Calculated properties

[optB88-vdW] GeSb2Te4, sheet (remark: doubtful): IP = 4.62 eV
[r2SCAN+rVV10] ScAlN2 in Pna21, (010) surface, 10.3 Å film: IP = 4.78 eV
[r2SCAN+D3(BJ)] Cu2WP2Cl2 in Fmm2, sheet, 2 layers (remark: doubtful): IP = 3.74 eV
[DFT (PBE)] ordered Ga0.4Al0.6As in I-4m2, (100)-oriented surface, 8.1 Å thick: IP = 5.20 eV
[vdW-DF-cx] ordered Cd0.25Hg0.25Zn0.5S in P3m1, (11-20)-oriented surface, 8.0 Å thick: IP = 5.85 eV
[DFT (PBEsol)] magnesia (MgO), (001)-oriented surface, 10.4 Å thick: IP = 5.18 eV; vs measured: MgO (Fm-3m): ionisation energy = 9.1 eV (UPS)
[DFT (PBE)] brookite (titania), (010)-oriented surface, 9.2 Å thick: IP = 7.98 eV; vs measured: TiO2 (phase not stated): ionisation energy = 7.3 eV
[PBE+D3] GaAlO3 in R-3, (0001) surface, 4.5 Å film: IP = 5.96 eV
[HSE06+D3(BJ)] wurtzite CdSe in P63mc, (10-10) surface, 7.6 Å film: IP = 6.28 eV; vs measured: CdSe (wurtzite, P63mc): ionisation energy = 6.62 eV (photothreshold)
[DFT (PBEsol)] ZnCdTe2 in I-42d, (110) surface, 8.9 Å film: IP = 5.25 eV
[DFT-LDA] WMoSeTe3 in Pm, sheet, 2 layers (remark: doubtful): IP = 5.26 eV
[DFT (PBE)] ordered Cd0.6Zn0.4S0.6Se0.4 in R3m, (11-20)-oriented surface, 8.1 Å thick: IP = 5.87 eV